DFT results

Q: What does PBEsol give for the Na₂MgSnSe₄(100) surface (I-4) (10.3-Å-thick slab)?
A: The electron affinity (EA) is 4.11 eV.

Q: What does rVV10 give for a 2D form of ThNAt (P4/nmm) (3-layer slab)?
A: The electron affinity (EA) is 3.18 eV.

Q: What does r2SCAN give for the Cd₅S₂Se₂Te(010) surface (Cm) (6.4-Å-thick slab)?
A: The electron affinity (EA) is 3.90 eV.

Task: estimate the r2SCAN result for the (010) surface of AgCoF4 (Cmmm) (14.5 Å film) (remark: not the ground state).
Answer: electron affinity (EA) 6.89 eV

Q: What does r2SCAN give for the AgCd₂AlSe₄(100) surface (I-42m) (6.0-Å-thick slab)?
A: The electron affinity (EA) is 4.41 eV.

Q: What does HISS give for a sheet of CuSO4 (P21/m) (1 layer) (remark: not the ground state)?
A: The electron affinity (EA) is 5.31 eV.

Q: What does HISS give for the (100) surface of Ga4GeSb2Te (I-42m) (12.1 Å film)?
A: The electron affinity (EA) is 3.72 eV.

Q: What does LDA give for the lanthanum diarsenide(001) surface (P2₁/c) (15.2-Å-thick slab)?
A: The electron affinity (EA) is 3.55 eV.

Q: What does r2SCAN give for the (010) surface of bowieite (rhodium(III) sulfide) (8.9-Å-thick slab)?
A: The electron affinity (EA) is 5.61 eV.

Q: What does r2SCAN give for the BaCuMnSe₃(110) surface (Cmcm) (3.8-Å-thick slab)?
A: The electron affinity (EA) is 4.43 eV.

Task: estimate the PBEsol result for a (010) film of Cr2O3 (about 8 Å thick) (remark: not the ground state).
Answer: electron affinity (EA) 3.83 eV

Q: What does PBEsol give for the CsSnSe₃(100) surface (P-1) (17.7-Å-thick slab)?
A: The electron affinity (EA) is 4.03 eV.

Q: What does LDA give for the (11-20) surface of RbKZn2P2 (P-3m1) (8.1 Å film)?
A: The electron affinity (EA) is 2.21 eV.

Task: estimate the HSEsol result for the GaAl₄P₄As(010) surface (Cm) (7.8-Å-thick slab).
Answer: electron affinity (EA) 4.16 eV

Task: estimate the PBEsol result for the (11-20) surface of RbHS (R3m) (15.5 Å film) (remark: doubtful: this method may have relaxed the cell to another structure than the given one).
Answer: electron affinity (EA) 1.55 eV

Q: What does HISS+SOC give for the Cd₂Zn₂Se₃Te(11-20) surface (R3m) (6.3-Å-thick slab)?
A: The electron affinity (EA) is 3.60 eV.

Task: estimate the HISS result for the (100) surface of K2CuVSe4 (Fddd) (5.5 Å film).
Answer: electron affinity (EA) 3.16 eV

Q: What does TASK give for the (001) surface of ThTlTe2Br (P21/m) (9.1 Å film)?
A: The electron affinity (EA) is 3.30 eV.

Task: estimate the LDA result for the Pb₂CdS₃(001) surface (Immm) (12.1-Å-thick slab).
Answer: electron affinity (EA) 3.65 eV

Task: estimate the optB86b-vdW result for the RuSeTe(100) surface (P2₁/c) (12.3-Å-thick slab).
Answer: electron affinity (EA) 4.25 eV

Task: estimate the LDA result for the ordered Mg₀.₂Zn₀.₈Se(100) surface (I-4) (9.0-Å-thick slab).
Answer: electron affinity (EA) 4.58 eV

Q: What does r2SCAN give for the In₂Ga₂AlN₅(100) surface (C2) (14.8-Å-thick slab)?
A: The electron affinity (EA) is 5.28 eV.

Q: What does r2SCAN give for a sheet of CoSBr (C2/m) (1 layer)?
A: The electron affinity (EA) is 4.81 eV.

Task: estimate the HSEsol result for the Mn₂ZrWO₈(010) surface (Cmmm) (3.5-Å-thick slab) (remark: not the ground state).
Answer: electron affinity (EA) 5.48 eV

Task: estimate the MGGAC result for a 2D form of TeSe₂ (R-3m) (2-layer slab).
Answer: electron affinity (EA) 5.04 eV

Q: What does HSE06 give for the barium trisulfide(100) surface (Aea2) (6.8-Å-thick slab)?
A: The electron affinity (EA) is 2.83 eV.

Q: What does LDA give for the Ba₃RuN₃(0001) surface (P6₃/m) (10.9-Å-thick slab)?
A: The electron affinity (EA) is 1.53 eV.

Q: What does HSE06 give for the Ag₂Cr₂SiS₆(010) surface (C2/m) (10.2-Å-thick slab) (remark: not the ground state)?
A: The electron affinity (EA) is 4.23 eV.

Task: estimate the LDA result for a 2D form of WMoSSe₃ (P2₁/m) (1-layer) (remark: doubtful).
Answer: electron affinity (EA) 4.22 eV

Q: What does HISS give for the SrAg₂Te₂(001) surface (C2/c) (13.5-Å-thick slab)?
A: The electron affinity (EA) is 3.21 eV.

Q: What does MS0 give for the Mg₃SnSe₄(100) surface (I-42m) (6.1-Å-thick slab)?
A: The electron affinity (EA) is 4.12 eV.

When Sn2S3 (Pnma) is measured, the electron affinity is 3.56 eV (single crystal, 300 K, XPS and IPES).
Q: What does r2SCAN+rVV10 give for a 2D form of tin sesquisulfide (P2₁/m) (1-layer)?
A: The electron affinity (EA) is 4.61 eV.